Simulation summary

AlInMgS₄ (Imma) (bands: hse06, direction: fastest, kelvin: 300, field: 100, length: 50) was studied in ensemble Monte Carlo (on r2SCAN's valleys corrected by HSE06), where its maximum of the electron velocity–field curve equals 1.52 10⁷ cm/s, its applied field needed to bring electrons to 90% of their highest drift velocity equals 140 kV/cm, its electron peak-velocity field equals 210 kV/cm, its drop in electron drift velocity from its peak to its value at twice the peak field equals 24 %, its electron drift velocity at 100 kV/cm equals 1.12 10⁷ cm/s and its mean electron energy ⟨E⟩ (F = 100 kV/cm) equals 0.072 eV.
TiAgLiO₃ (C2/m) was studied in DFT-HSE06, where its ε(0) equals 25.8.